Computed values

We ran r²SCAN+rVV10 on MnPt3O8 in R-3m (calculated at 300 K) and found that its median velocity of phonons carrying heat along the best-conducting direction is 2.9 km/s and its median phonon lifetime (heat-carrying modes, κ_max direction) is 43 ps.